Within hybrid DFT (HSE06), trigonal TiPtS3Te [No. 156] is found to have a calculated band gap of 0.0 eV.